1. chalcopyrite ZnSiAs2: r2SCAN meta-GGA unit cell dimension a 5.611 Å, cell parameter along the c axis 10.91 Å; vs observed: a = 5.606 Å
2. Al2Cu (P-3m1): DFT (PBEsol) unit cell dimension a 2.834 Å, cell parameter along the c axis 6.180 Å, crystallographic density Dx 4.541 g/cm³, average nearest-neighbor distance 2.550 Å, minimum distance between any two atoms 2.550 Å; vs observed: Al2Cu (C16, I4/mcm): density = 4.357 g/cm³